orthorhombic ZnSnO2 (zinc tin oxide) [Imma, No. 74], under 2 GPa by SevenNet-l3i5 (machine-learned potential) => mean atomic volume 16.9 Å³/atom
TiNbMo2 [Imm2] by PBE => mean density of states in a window of roughly ±0.2 eV centred on E_F 0.830 states/eV per atom, average Fermi velocity 4.493 10⁵ m/s
TaNbC2 [P4/mmm] by PBE (remark: without LO-TO splitting) => maximum zone-center phonon frequency (no LO-TO splitting) 593 cm-1
orthorhombic Gd3GeSi [Cmmm, No. 65] by PBE+U => lattice parameter a 10.88 angstrom, unit-cell parameter b 10.95 angstrom, unit cell dimension c 4.193 angstrom